{"compound": "Zr2Rh on AlN(000-1)", "method": "r2SCAN with HSE06 band edges", "remark": "this method failed its lab check", "n-type Schottky barrier [eV]": 1.70, "p-type Schottky barrier [eV]": 3.91}
{"compound": "cubic In2O3(110) covered by cubic ThN(110)", "method": "r2SCAN+rVV10 with HSE06 band edges", "remark": "this method failed a lab check: a barrier's change between two metals on one substrate", "n-type Schottky barrier [eV]": -0.71, "p-type Schottky barrier [eV]": 3.32}
{"compound": "cubic ZrOS(110) covered by hexagonal ZrB2(10-11)", "method": "r2SCAN+rVV10 with HSE06 band edges", "remark": "this method failed a lab check: a barrier's change between two metals on one substrate", "n-type Schottky barrier [eV]": 1.04, "p-type Schottky barrier [eV]": 2.44}
{"compound": "tetragonal Sr3SiO5(101) covered by CsCl-type HoHg(100)", "method": "r2SCAN+rVV10 with HSE06 band edges", "remark": "this method failed a lab check: a barrier's change between two metals on one substrate; 4f levels left out", "n-type Schottky barrier [eV]": 1.48, "p-type Schottky barrier [eV]": 4.13}
{"compound": "Pd3Sn/SiGe(110) Schottky junction", "method": "r2SCAN with HSE06 band edges", "remark": "this method failed its lab check", "n-type Schottky barrier [eV]": 0.70, "p-type Schottky barrier [eV]": 0.33}
{"compound": "Ru(0001) bonded to tetragonal zirconia-structured HfO2(001)", "method": "r2SCAN+rVV10 with HSE06 band edges", "n-type Schottky barrier [eV]": 2.23}
{"compound": "monolayer arsenene on Pt(111)", "method": "r2SCAN+rVV10 with HSE06 band edges", "remark": "this method failed a lab check: a barrier's change between two contacts, against spectra", "n-type Schottky barrier [eV]": 0.907, "p-type Schottky barrier [eV]": 1.198}
{"compound": "TiSi on AlAs(001)", "method": "r2SCAN with HSE06 band edges", "remark": "this method failed a lab check: a barrier's change between two contacts on one III–V crystal; this method failed a lab check: a barrier's change between two nitrides or other such compounds on Si or Ge", "n-type Schottky barrier [eV]": 0.52, "p-type Schottky barrier [eV]": 1.47}